Within r2SCAN with semicore states, an O atom (bonded to 1 Ga and 2 Zn at 1.86 to 2.06 Å) in amorphous oxide with a metal composition of In:Ga:Zn = 1:1:2 (pristine structure from quench run 3) (remark: such values missed their lab check; a learned potential made the glass) is found to have a quadrupole coupling C_Q of ¹⁷O of 3.70 MHz.
Within r2SCAN+rVV10, H2S adsorbed on bare anatase TiO2(001) (coverage 0.78 per nm², intact) (remark: the real surface's reconstruction is left out; at best metastable, as a reacted form is lower in r2SCAN+rVV10; a bond of the surface opens) is found to have a net Bader charge on the adsorbate of 0.12 e and a vacuum level shift on adsorption of -0.02 eV.
Within PBE0-D3(BJ)//ωB97X-D3(BJ), the gas-phase dissociative electron attachment e⁻ + AlCpH2 → AlH2 + Cp⁻ (remark: not checked against measurements) is found to have a thermochemical threshold energy at 0 K of 1.60 eV.
Within optB88-vdW//r2SCAN+rVV10, the reaction O-H* + Hf(MeCp)2Me2 → O-Hf(MeCp)Me2* + MeCpH (Hf(MeCp)2Me2 = dimethylbis(methylcyclopentadienyl)hafnium) at a full inhibitor layer of bis(dimethylamino)dimethylsilane (bound by SiMe2(NMe2)2 + H* → SiC4H12N* + C2H7N; 1.7 per nm²), less one molecule per cell, on amorphous HfO2 with 6.7 OH/nm² (A = 1.19 nm² per cell) (remark: not checked against measurements; an unconfirmed saddle; one patch of a glass that a learned potential made) is found to have a transition-state energy (relative to the separated reactants) of 0.66 eV, an activation barrier (from the adsorbed state) of 2.22 eV and a shift of the transition-state energy by the inhibitor (inhibited less uninhibited surface, each at its best site) of 0.87 eV.
Within ωB97M-V//ωB97X-D3(BJ), the product-side complex on the gas-phase abstraction pathway from GaF3 + H to GaF2 + HF (S = 1/2) (remark: not checked against measurements) is found to have an enthalpy at 298 K relative to the separated reactants of -94.6 kJ/mol.
Chlorine replacing carbon paired with the silicon vacancy in 4H-carborundum (4H polytype, charge 0, spin 1/2, on the hexagonal site of C and the quasi-cubic site of Si, about C1 symmetry, nucleus: C with 4 Si at 1.87 to 1.90 Å, 2.93 Å from the atom with the most spin) was studied in HSE, where its principal ¹³C hyperfine value (smallest in size) equals 11.7 MHz, its principal ¹³C hyperfine value (middle in size) equals 11.9 MHz, its principal ¹³C hyperfine value (largest in size) equals 21.5 MHz and its core-polarization part of the isotropic ¹³C hyperfine coupling equals -3.06 MHz.
the reaction Ti(CH3)I3* → TiI3* + CH3* on Al-terminated Al3Ti(110) was studied in optB88-vdW//rev-vdW-DF2 (remark: the same calculation in rev-vdW-DF2 missed its lab check), where its activation barrier from the adsorbed reactant equals 0.37 eV.
Within DD-RSH-CAM, Nb on Zn's site in ZnInGaO4 [R3m] is found to have a zero phonon line (hole capture at charge +2) of 4.01 eV, a relaxation energy (hole capture at charge +2) of 1.32 eV, a mean phonon energy (hole capture at charge +2) of 77 meV, a lower bound on the Huang Rhys factor (hole capture at charge +2) of 17.2, a classical barrier to nonradiative capture (hole capture at charge +2) of 1.38 eV and an emission peak if radiative (hole capture at charge +2) of 2.69 eV.
wurtzite AlN with Ca on 8.33% of the cation sites and V on 4.17% of the cation sites (stress-free, one quasi-random Al42Ca4V2N48 cell, single domain) was studied in HSE (remark: not checked against measurements), where its piezoelectric constant e33 equals 1.57 C/m², its piezoelectric constant e31 equals -0.55 C/m², its piezoelectric constant e15 equals -0.30 C/m² and its piezoelectric constant e31,f of a clamped film equals -1.15 C/m².
the elementary step CH3C(C)CH2* + * → CH3C(C)CH* + H* on Ru(10-15) was studied in harmonic transition-state theory on optB88-vdW//rev-vdW-DF2 (remark: the same calculation in rev-vdW-DF2 missed its lab check on barriers), where its log10 of the forward rate constant in s⁻¹ (200 °C) equals 10.8, its log10 of the forward rate constant in s⁻¹ (300 °C) equals 11.3, its log10 of the forward rate constant in s⁻¹ (400 °C) equals 11.6 and its log10 of the backward rate constant in s⁻¹ (300 °C, per site at unit coverages) equals 7.1.
SiH3SiH2SiH2(ads) → SiH2SiH2(ads) + SiH3(ads) on δ-Ni2Si(100) with Ni termination, axes b < a < c was studied in harmonic transition-state theory on RPBE//rev-vdW-DF2 (remark: an earlier saddle may be higher), where its log10 of the backward rate constant in s⁻¹ (300 °C, per site at unit coverages) equals 6.6.
Si-H bond breaking by aqueous OH⁻ etchant on silicon (SiH(SiH3)2-H cluster model) (associative pathway, 2 additional explicit waters, etchant concentration 1 mol/L) was studied in LC-ωPBE-D3(BJ)/SMD//B3LYP-D4 (remark: this method missed its lab check; rough, as its top isn't a saddle), where its Gibbs energy barrier at 25 °C (largest rise from the reactants or any minimum reached first) equals 69.5 kJ/mol and its log10 of the Eyring rate per bond in s⁻¹ (25 °C, 1 mol/L of etchant) equals 0.6.